First-principles data

Task: estimate the r2SCAN result for orthorhombic Ti₂FeB₂ (space group Cmmm).
Answer: volume-specific absorption cross-section σ_abs/V of a small sphere in H₂O (400–700 nm) 12 μm²/μm³ and volume-specific absorption cross-section σ_abs/V of a small sphere in H₂O (700–1350 nm) 5.3 μm²/μm³

Task: estimate the r2SCAN result for rhombohedral Y₄Ir₂Ga (space group R3̄m).
Answer: volume-specific absorption cross-section σ_abs/V of a small sphere in H₂O (400–700 nm) 19 μm²/μm³ and volume-specific absorption cross-section σ_abs/V of a small sphere in H₂O (700–1350 nm) 6.9 μm²/μm³

Q: What does r2SCAN give for AuSnNb2S4 (space group P-3m1)?
A: The volume-specific absorption cross-section σ_abs/V of a small sphere in H₂O (400–700 nm) is 12 μm²/μm³ and the volume-specific absorption cross-section σ_abs/V of a small sphere in H₂O (700–1350 nm) is 5.9 μm²/μm³.

Task: estimate the r2SCAN result for orthorhombic AcNiSn₂ (space group Cmcm).
Answer: volume-specific absorption cross-section σ_abs/V of a small sphere in H₂O (400–700 nm) 15 μm²/μm³ and volume-specific absorption cross-section σ_abs/V of a small sphere in H₂O (700–1350 nm) 6.8 μm²/μm³